{"formula": "Hf2ZrW3N6", "sg": "P3, #143", "xc": "rSCAN", "DOS within ~0.4 eV of E_F [states/eV per atom]": 0.151}